Calculated properties

r²SCAN gives a W4Tc(11-20) slab (space group No. 166) a WF of 4.85 eV.

r²SCAN gives a Co2Pd(01-13) slab (space group No. 164) a WF of 4.49 eV.

r²SCAN predicts that a Ti6CN3(10-1) slab (space group No. 11) has a WF of 3.35 eV.

r²SCAN predicts that the (112) surface of YCoC (space group P42/mmc) has a WF of 3.04 eV.

r²SCAN gives the (121) surface of Mn3B4 (space group Immm) a WF of 4.81 eV.

r²SCAN predicts that a MnAl2(13-2) slab (space group No. 15) has a WF of 4.27 eV.

r²SCAN+rVV10 gives a Ca3Pm3TlSnN2(10-14) slab (space group No. 166) a WF of 2.21 eV.

r²SCAN gives a HfTi2O(130) slab (space group No. 65) a WF of 4.38 eV.

r²SCAN predicts that a Rh2O3(031) slab (space group No. 71) has a WF of 6.19 eV.

r²SCAN gives the (011) surface of Cs2MgAu4 (space group Pnma) a WF of 2.91 eV.

r²SCAN gives a Fe7Ge(101) slab (space group No. 139) a WF of 4.35 eV.

r²SCAN gives a V5Rh3(112) slab (space group No. 115) a WF of 4.24 eV.